DFT results

We ran r2SCAN+U fit to orders, mean field on rhombohedral double perovskite La<sub>2</sub>NiMnO<sub>6</sub> (transition: Curie) and found that its mean-field Curie temperature by the fit to orders is 381 K.
When EuSO4 [I41/a] (transition: Curie) is calculated with r2SCAN fit to orders, mean field, the mean-field Curie temperature by the fit to orders is 15 K.
When Ni<sub>2</sub>Mn<sub>3</sub>O<sub>8</sub> [C2/m, #12] (transition: Curie) is calculated with r2SCAN+U fit to orders, mean field, the mean-field Curie temperature by the fit to orders is 261 K.
We ran r2SCAN+U+rVV10 fit to orders on K3Cr4F12 [R-3] (transition: Curie) and found that its mean-field Curie temperature by the fit to orders is 291 K, its Curie-Weiss temperature by the fit to orders is 249 K, its magnon bandwidth by the fit to orders is 108 meV and its spin-wave stiffness by the fit to orders is 83 meV Å².
We ran r2SCAN fit to orders, mean field on KTlCr<sub>2</sub>Se<sub>4</sub> [P2/m, #10] and found that its mean-field Curie temperature by the fit to orders is 320 K.
We ran r2SCAN+U fit to orders, mean field on MnVO<sub>4</sub> [I4<sub>1</sub>md, #109] (transition: Curie) and found that its mean-field Curie temperature by the fit to orders is 330 K.
We ran r2SCAN+rVV10 fit to orders, mean field on CrSiTe<sub>3</sub> [R-3, #148] and found that its mean-field Curie temperature by the fit to orders is 160 K.
When Ni-lizardite (Ni<sub>3</sub>Si<sub>2</sub>O<sub>5</sub>(OH)<sub>4</sub>) (transition: Curie) is calculated with r2SCAN+rVV10 fit to orders, mean field, the mean-field Curie temperature by the fit to orders is 51 K.
We ran r2SCAN+U fit to orders, mean field on CsV(SO<sub>4</sub>)<sub>2</sub> [P-3, #147] and found that its mean-field Curie temperature by the fit to orders is 4 K.